{"formula": "InSn2I5", "sg": "I4/mcm, no. 140", "case": "(001)-oriented surface", "xc": "r²SCAN+rVV10", "ionization energy [eV]": 5.84}
{"formula": "Ag2CdSiTeSe3", "sg": "Cm, no. 8", "xc": "r²SCANh", "static dielectric constant": 10.0}
{"formula": "CaCoTi(PO4)3", "sg": "R3c, no. 161", "xc": "r²SCAN+U, from the elastic constants", "longitudinal sound speed of a polycrystal [km/s]": 8.12, "shear sound speed of a polycrystal [km/s]": 4.14, "Debye temperature from the elastic constants [K]": 591}
{"formula": "Sb3Se4", "sg": "C2/m, no. 12", "xc": "r²SCAN+rVV10", "bulk modulus [GPa]": 31}